formula	system	method	remark	Bader charge of W (with the core hole, counting its charge) [e]	adsorbate's gain of Bader electrons with the core hole (which overstates the charge transfer)
α-cristobalite SiO2(101) with 4.9 single silanols per nm²	W atom (in CH3F4W; bonded to 4 F and C, and to O of the surface) of the adsorbed product of the step O-WF5* + AlMe3 → O-WMeF4* + AlMe2F (earlier: WF6 binds at O-H and loses F as HF), coverage 0.61 per nm²	r²SCAN on r²SCAN+rVV10 geometries	the product may have lower forms; less sure, as electrons probably drifted into a level that the hole pulls down	2.90	0.37